Computed values

unsaturated bond on a Ga atom bonded to three N atoms, close to the interface of SiO$_{2}$ on the polar faces of GaN, 0.7 Å into the GaN from interface 1, the Ga face, (0001), of GaN against SiO2, total charge 0, reaction: Ga• + HCl → Ga-Cl + H by LC-ωPBE (remark: one path at one site in one model; the released atom ends up bonded, not free; an end point may not be fully relaxed; not checked against measurements) → energy of the final state relative to the neutral dangling bond alone and HCl in the gas 1.21 eV
wurtzite AlN (P63mc), Fe on Al's site, net spin 4 μB at charge +1 and 5 μB at charge 0 by HISS (remark: this method missed its lab check) → transition level above valence band (+1/0) 0.55 eV, transition level below conduction band (+1/0) 6.07 eV
ordered Hf$_{0.5}$Zr$_{0.5}$O$_{2}$ (Pc, no. 7), Ta-vacancy pair (Ta$_\text{Hf}$–V$_\text{O}$), polar orthorhombic phase, Hf and Zr in alternate (001) planes, charge -3, on the O site with 2 Zr at 2.04 to 2.16 Å and 1 Hf at 2.13 Å, atom: Ta with 5 O at 2.07 to 2.49 Å and 1 Zr at 2.79 Å, part of the defect by r2SCAN ΔSCF (remark: such values missed their lab check, which had only other elements; the frozen core may make Ta's shifts 10 to 20% too large) → core-level Ta 4f binding-energy shift (relative to Ta on Hf's site at charge +1) -4.59 eV, initial-state part of the Ta 4f shift (relative to Ta on Hf's site at charge +1) -3.65 eV, final-state (screening) part of the Ta 4f shift (relative to Ta on Hf's site at charge +1) -0.94 eV
RhSi (Pnma, no. 62), I$_\text{i}$ diffusion, at rest I takes a site of Si and pushes that atom out, at the highest saddle for diffusion within the (100) plane, I next to 4 Rh and 6 Si, host Si/Rh displaced off the lattice sites by r2SCAN meta-GGA → vibrational energy ħω of I in the fixed host (lower of two modes across the path) 16 meV, vibrational energy ħω of I in the fixed host (higher of two modes across the path) 29 meV
ruthenium interstitial in hydrogenated SiCN glass, 21 at.% hydrogen, cell average, taking the minimum-energy configuration from each cell by r2SCAN meta-GGA (remark: not checked against measurements; the glass is a bond-switching model; charge or spin leaves the guest in some cells; the guest binds to a flaw of the glass in some cells; inside a band) → transition level above valence band (+3/+2) -1.07 eV
bare β-Si3N4(0001), S atom (in F2S; bonded to 2 F, and to 2 N of the surface) of reacted SF6 (split into F2S (on N) and 4 × F (on Si)), coverage 0.67 per nm² by PBEsol ΔSCF on r2SCAN+rVV10 geometries (remark: not checked against measurements; the surface is metastable, as it has a lower form; other products may be lower) → core-level S 2p3/2 binding-energy shift (relative to S bonded to 6 F in gaseous SF6) -5.07 eV
the gas-phase abstraction Zn(C2H5)2 + O → Zn(C2H4)(C2H5) + OH by transition-state theory with Eckart tunneling on ωB97M-V//ωB97X-D3(BJ) (remark: in ωB97M-V at 300 °C it's limited by collisions, so only an upper bound; overstated, as the saddle lies below the reactants; the pair may be trapped as a complex) → log10 of the rate constant in cm³ molecule⁻¹ s⁻¹ (100 °C, high-pressure limit) -9.2, log10 of the rate constant in cm³ molecule⁻¹ s⁻¹ (200 °C, high-pressure limit) -9.2, log10 of the rate constant in cm³ molecule⁻¹ s⁻¹ (300 °C, high-pressure limit) -9.1, log10 of the rate constant in cm³ molecule⁻¹ s⁻¹ (400 °C, high-pressure limit) -9.1
interstitial H near the Ge(001)/GeO$_{2}$ interface, 7.7 Å deep in the Ge from interface 2, bonds to 2 Ge at charge +1 vs. 1 Ge at charge -1 by HSE06 hybrid DFT (remark: one site in one model; its depth differs with its charge) → net spin moment (charge state -1) 0.00 μB, length of the H atom's shortest bond, to Ge (charge state -1) 1.667 Å, intrinsic atomic orbital (IAO) charge of the H atom (charge state -1) -0.18 e
amorphous In-Ga-Zn oxide (In:Ga:Zn = 2:1:1), O atom (bonded to 3 In and 1 Zn; 3.48 Å from the defect) at an O vacancy with one H 2.1 Å away (charge -1; as H on metal; the missing O was bonded to 2 In and 1 Ga; the metals nearest to the vacant site are Ga at 1.5 Å, In at 1.7 Å, In at 2.3 Å, Ga at 3.8 Å and In at 3.9 Å) by LAK on r2SCAN geometries (remark: such values missed their lab check; a learned potential made the glass; metals trap two of the electrons, and in HSE06 such forms are almost never as stable as charge +1) → quadrupole coupling C_Q of ¹⁷O -1.91 MHz
H interstitial defect in amorphous SnO$_{2}$, structure 4, 156 atoms per cell, E$_{F}$ = E$_{C}$, μ = ½E(H$_{2}$) by r2SCAN meta-GGA (remark: a learned potential made the glass; not checked against measurements; includes a lasting rearrangement of the glass) → formation energy at the most stable site (charge -1, as a hydroxyl beside two trapped electrons) -0.62 eV
reaction SiH$_{3}$CH$_{3}$* → CH$_{3}$* + SiH$_{3}$* on Si-terminated tetragonal WSi$_{2}$(112) precovered with 4.0 N(CH$_{3}$)$_{2}$ per nm², in-plane cell area 1.24 nm² by optB88-vdW//rev-vdW-DF2 (remark: the same calculation in rev-vdW-DF2 missed its lab check on clean surfaces' barriers; the barrier may be too low, as DFT didn't follow the whole path) → activation barrier from the adsorbed reactant 1.82 eV, reverse activation barrier from the separately adsorbed products 2.26 eV, energy of the transition state relative to the gas-phase reactant 1.42 eV
transition state for gas-phase ligand exchange between WHBr$_{4}$ and BH$_{3}$ to give WH$_{2}$Br$_{3}$ and BH$_{2}$Br, doublet (S = 1/2) path, step 2 of 2 by ωB97X-V → W-Br distance (bond that the reaction breaks) 2.74 Å, W-Br Mayer bond order (bond that the reaction breaks) 0.45, B-H distance (bond that the reaction breaks) 1.72 Å, B-H Mayer bond order (bond that the reaction breaks) 0.21, W-H distance (bond that the reaction forms) 1.70 Å, W-H Mayer bond order (bond that the reaction forms) 0.72